We ran HSE06-D3(BJ)//r²SCAN+rVV10 on the reaction O-H* + Mo(cht)(CO)3 → O-Mo(CO)3(cht·H)* (Mo(cht)(CO)3 = tricarbonyl(cycloheptatriene)molybdenum) on a-SiO2 (4.1 OH/nm²) (slab cell with a surface area of 1.45 nm²) (remark: r2SCAN+rVV10 missed its lab check on barriers; a lower path may exist; one patch of a glass that a learned potential made; the slab has a lower form) and found that its activation energy Ea referenced to the adsorbed state is 1.25 eV and its transition-state energy relative to the separated reactants is -0.03 eV.

We ran r²SCAN+rVV10 on the reaction C2H5* + H* → C2H6(g) (recombinative desorption) at two bonded surface atoms (Ga-C2H5 and N-H) on otherwise unpassivated GaN(10-10) surface (lateral cell area of 1.32 nm²) (remark: this method missed its lab check on barriers) and found that its activation energy is 2.39 eV and its reverse barrier height with respect to the products in their adsorbed state is 1.06 eV.

We ran optB88-vdW//r²SCAN+rVV10 on the reaction HCOOH → O2CH* + H* (by O-H scission) on clean Mo(110) (slab cell with a surface area of 1.12 nm²) (remark: r2SCAN+rVV10 missed its lab check on barriers) and found that its activation energy Ea referenced to the adsorbed state is 0.68 eV and its transition-state energy relative to the separated reactants is -1.03 eV.

We ran rev-vdW-DF2//r²SCAN+rVV10 on the reaction O-ZnEt* + OH → O-Zn(OH)* + Et (ligand's substitution by a radical; following O-H* + ZnEt2 → O-ZnEt* + C2H6; the grafted Zn is bonded to one O and one OH of the surface) on hydroxylated (0001) surface of wurtzite-type ZnO, bearing 5.6 bridging OH groups per square nanometre (lateral cell area of 1.08 nm²) (remark: not checked against measurements; no saddle was found; the polar slab has an unscreened field; the surface has already gained unpaired spins) and found that its Ea (relative to the adsorbed state) is 0.74 eV.

We ran rev-vdW-DF2//r²SCAN+rVV10 on the reaction Si2H6(g) → Si2H5* + H* (dissociative adsorption) at the two atoms of one dimer (bare Si and bare Si) on adsorbate-free Si0.75Ge0.25(001)-(2×1) with its in-plane lattice constrained to that of Si (−1.0%) (lateral cell area of 2.36 nm²) (remark: r2SCAN+rVV10 missed its lab check on barriers; one random arrangement of the alloy) and found that its Ea (relative to the adsorbed state) is 0.25 eV, its transition-state energy relative to the separated reactants is -0.30 eV, its Ea,rev is 1.92 eV and its energetic span δE, max(Ej − Ei) with state j after state i is 0.25 eV.

We ran HSE06-D3(BJ)//r²SCAN+rVV10 on the reaction H* + H* → H2(g) (recombinative desorption) at two bonded surface atoms (Ga-H and As-H) on otherwise unpassivated GaAs(110) surface (lateral cell area of 1.35 nm²) (remark: r2SCAN+rVV10 missed its lab check on barriers; a higher saddle may lie on the way) and found that its activation energy is 1.45 eV and its reverse barrier height with respect to the products in their adsorbed state is 1.34 eV.

When the reaction BCl3 → BCl2* + Cl* (with further changes of bonds, opening one of the surface's Si-Ge bonds) on 2×1 reconstruction of the Si0.5Ge0.5 (100) surface terminated with one chlorine per dimerized atom (slab cell with a surface area of 1.22 nm²) is calculated with rev-vdW-DF2//r²SCAN+rVV10 (remark: r2SCAN+rVV10 missed its lab check on barriers; one random arrangement of the alloy), the activation energy Ea referenced to the adsorbed state is 1.71 eV and the transition-state energy relative to the separated reactants is 1.48 eV.

We ran RPBE//r²SCAN+rVV10 on the reaction H* + H* → H2(g) (recombinative desorption) at two neighbouring rebonded atoms at a step's foot (Si-H and Si-H) on H-covered Si(001)-2×1 with rebonded SB steps (lateral cell area of 4.73 nm²) (remark: r2SCAN+rVV10 missed its lab check on barriers) and found that its activation energy is 2.14 eV, its reverse barrier height with respect to the products in their adsorbed state is 0.01 eV and its overall energy barrier including desorption (largest rise from any state to a later one) is 2.14 eV.

When the reaction Zn (adatom) + In (top layer) → Zn (top layer) + In (adatom) (an adatom's exchange into the top layer) on bare InN(11-20) (lateral cell area of 1.40 nm²) is calculated with rev-vdW-DF2//r²SCAN+rVV10 (remark: not checked against measurements), the activation energy is 1.20 eV and the Ea,rev is 1.66 eV.

We ran rev-vdW-DF2//r²SCAN+rVV10 on the reaction NH3(g) → NH2* + H* (dissociative adsorption; NH2 goes to the Si atom and H to the C atom) at two bonded surface atoms (bare Si and bare C) on 4H-SiC (11-20) surface with the remaining sites H-covered (lateral cell area of 1.07 nm²) (remark: r2SCAN+rVV10 missed its lab check on barriers) and found that its Ea (relative to the adsorbed state) is 0.49 eV, its transition-state energy relative to the separated reactants is -0.88 eV and its Ea,rev is 2.35 eV.

When the reaction O-H* + AlMe2Cl → O-AlMeCl* + CH4 (first ligand exchange) on hydroxylated m-ZrO2(-111) with 4.5 bridging OH groups per nm² (lateral cell area of 1.33 nm²) is calculated with HSE06-D3(BJ)//r²SCAN+rVV10 (remark: r2SCAN+rVV10 missed its lab check on barriers; a lower path may exist), the Ea (relative to the adsorbed state) is 0.67 eV, the transition-state energy relative to the separated reactants is -2.18 eV and the reverse barrier height with respect to the products in their adsorbed state is 1.69 eV.

We ran rev-vdW-DF2//r²SCAN+rVV10 on the reaction N-H* + Hf(NMe2)4 → N-Hf(NMe2)3* + HNMe2 (first ligand exchange) on amorphous Si3N4 with 4.3 NH2 and 4.3 NH per nm² (lateral cell area of 1.16 nm²) (remark: r2SCAN+rVV10 missed its lab check on barriers; a more strongly bound state lies off this path; its edge-sharing tetrahedra may be unusually reactive; one patch of a glass that a learned potential made) and found that its Ea (relative to the adsorbed state) is 0.34 eV.

We ran optB88-vdW//r²SCAN+rVV10 on the reaction SiMe(NMe2)3 → C7H20N3Si* + H* (by C-H scission, with the H going to the surface's N; SiMe(NMe2)3 = tris(dimethylamino)(methyl)silane) on bare TiN(100) (1.16 nm² cell) (remark: r2SCAN+rVV10 missed its lab check on barriers) and found that its activation energy Ea referenced to the adsorbed state is 1.15 eV and its transition-state energy relative to the separated reactants is -0.10 eV.

We ran RPBE//r²SCAN+rVV10 on the reaction N-H* + AlEt3 → N-AlEt2* + C2H6 (first ligand exchange) on AlN(10-10) with adsorbed NH2 (one per top Al) and H (one per top N) (lateral cell area of 0.93 nm²) (remark: r2SCAN+rVV10 missed its lab check on barriers) and found that its Ea (relative to the adsorbed state) is 1.32 eV, its transition-state energy relative to the separated reactants is 1.29 eV and its reverse barrier height with respect to the products in their adsorbed state is 2.26 eV.

We ran r²SCAN+rVV10 on the etch step *TiCl + *O + HF(g) + HF(g) → *TiCl-F + *O-H + HF(g) (HF splitting its H-F bond over TiCl and O, with a second HF as the proton's relay) on chlorinated rutile TiO2(110) (2.6 terminal Cl/nm², 2.6 bridging Cl/nm²) (A = 1.15 nm² per surface cell) (remark: not checked against measurements; includes the strain of a crowded layer; no saddle was found; sensitive to the slab's thickness; the barrier from the intact adsorbed state is unknown) and found that its activation energy from the initial state is 0.00 eV.

When the etch step HF(g) → F (on 1 W) + H (on 2 W) (HF breaking its H-F bond) on clean W(110) (A = 1.13 nm² per surface cell) is calculated with RPBE//r²SCAN+rVV10 (remark: not checked against measurements), the activation energy Ea, referenced to the adsorbed state is 0.13 eV, the transition-state energy relative to the separated reactants is 0.13 eV and the reverse reaction barrier is 1.58 eV.